monoclinic (P21/c) Hf0.5Zr0.5O2 with Al on 3.12% and Y on 3.12% of cation sites and compensating vacancies on 1.56% of O sites, no applied stress, one SQS realization with cell contents Hf15Zr15AlYO63 | r2SCAN+rVV10 (remark: not checked against measurements) | VRH bulk modulus 184 GPa | Hill-averaged shear modulus 97 GPa
cation–anion codoped Pca2₁ ZrO2 (Gd on 6.25% of cation sites, F on 3.12% of anion sites), no applied stress, one SQS realization with cell contents Zr30Gd2O62F2 | GGA-PBEsol (remark: not checked against measurements) | VRH bulk modulus 203 GPa | Hill-averaged shear modulus 97 GPa
polar o-ZrO2 co-doped on the cation sublattice with Zn (3.12%) and W (3.12%), no applied stress, one SQS realization with cell contents Zr30ZnWO64 | HSE06 hybrid DFT (remark: not checked against measurements) | VRH bulk modulus 181 GPa | Hill-averaged shear modulus 99 GPa
Zr-substituted polar orthorhombic HfO2 (75% of cation sites) with plane-by-plane dopant filling of adjacent cation planes normal to the Pca2_1 c axis, Zr24Hf8O64 supercell, zero stress | r2SCAN meta-GGA (remark: not checked against measurements) | VRH bulk modulus 210 GPa | Hill-averaged shear modulus 110 GPa